Simulation summary

Ni$_5$Al in P$\bar{6}$2m, (10$\bar{1}$0) slab, thickness t = 14.9 Å; r2SCAN; work function 4.3 eV
Zr2Ru3NiSi3 in Amm2; PBEsol+DMFT; largest lasting moment of a d shell in the paramagnet 0.122 μB; largest instantaneous moment of a d shell 1.470 μB; mass enhancement of the quasiparticles 1.152
Y$_3$Ni$_2$Zn in P4/mmm, neutral H interstitial (H$_{i}$), 24-atom supercell, referenced to the pure elements; LDA (remark: doubtful: it includes the strain energy of another functional's geometry); defect formation energy -0.8 eV
Hf$_5$Fe$_4$Ga in P4/mmm, (110) slab, thickness t = 8.8 Å; HSE06; computed band gap 0.0 eV
Hf3Zr2C3N2 in Cm, P substituting for C (site 3 of 3), 1 in 9; r2SCAN+rVV10+SOC (remark: doubtful: it includes the strain energy of another functional's geometry); substitution energy 1.1 eV
MnPtSe4 in C2/m, sheet, 1 layer; HSE06 (remark: not the ground state); ionization energy 5.5 eV
KAsSeO$_6$ in P312, (11$\bar{2}$0) slab, thickness t = 7.3 Å; PBEsol; ionization energy 7.3 eV
ordered BaMg$_{0.5}$Zn$_{1.5}$Si$_2$ in P$\bar{4}$m2, substitutional Ga on the Zn site (Ga$_{Zn}$) (4-fold site), 1 in every 12 substituted; r2SCAN; density of states within about 0.4 eV of the Fermi level 0.215 states/eV per atom
argentous fluoride in P6$_3$/mmc, (10$\bar{1}$0) slab, thickness t = 10.6 Å; r2SCAN; surface energy 0.5 J/m2
FeCoNi$_4$S$_8$ in I$\bar{4}$m2; r2SCAN; density of states within about 0.4 eV of the Fermi level 0.492 states/eV per atom
Fe3Ir in R-3m; r2SCAN (remark: doubtful: it includes the strain energy of another functional's geometry); energy of formation -0.1 eV/atom
TiS2I2, Cl substituting for S (site 1 of 2) in a sheet, 1 in 12; optPBE-vdW (remark: doubtful); electron affinity 5.4 eV
Rb$_2$PdO$_2$ in Immm; LDA; mean electron mass 1.97 m_e
In2PAs in P4/mmm, Sb substituting for As, 1 in 8; r2SCAN+SOC; density of states within about 0.4 eV of the Fermi level 0.489 states/eV per atom
Sr$_6$Rh$_2$Ag in P$\bar{3}$1m; r2SCAN; lattice constant a 7.471 Å; lattice constant c 7.243 Å
Ba3ScFe2O9 in P-3m1, neutral Ba vacancy (site 1 of 2), 30-atom cell; PBEsol; density of states within about 0.4 eV of the Fermi level 0.269 states/eV per atom; spin polarisation near the Fermi level -51.47 %; net spin moment of the cell 12.01 μB; largest spin moment on one atom 2.120 μB
ordered Ga$_{0.7}$Al$_{0.3}$ in C2/m, (110) slab, thickness t = 11.5 Å; r2SCAN; work function 4.3 eV
CoI$_2$O$_6$ in P2$_1$, (100) slab, thickness t = 10.8 Å; HSE06; largest spin moment on one atom 2.709 μB
Cs$_4$KCuO$_2$Se in P4/mmm, substitutional Br on the Se site (Br$_{Se}$), 1 in every 4 substituted; SevenNet-0 (machine-learned potential); substitution energy -1.1 eV
CdCo$_2$F$_6$ in P$\bar{3}$1m, (10$\bar{1}$0) slab, thickness t = 13.4 Å; PBEsol; largest spin moment on one atom 2.629 μB
SrMg$_2$In$_9$ in P4/mmm, substitutional Li on the Mg site (Li$_{Mg}$), 1 in every 8 substituted; r2SCAN (remark: doubtful: the k-mesh, or the interpolation on it, may be too coarse); lattice constant a 4.757 Å; lattice constant c 13.50 Å
WOF$_3$ in Cmcm, freestanding sheet, 2 layers thick; HSEsol; work function 5.5 eV
stannite copper cadmium tin sulphide in I$\bar{4}$2m, substitutional vanadium on the Cd site, 1 in every 4 substituted; HSE06 (remark: doubtful: it includes the strain energy of another functional's geometry); substitution energy 1.1 eV
MgAg$_3$Ga$_3$, film with its surfaces parallel to the (10$\bar{1}$1) planes, thickness t ≈ 13 Å (ordered-cell indices), Zn substitution at the outermost Ag sites; r2SCAN; work function 4.2 eV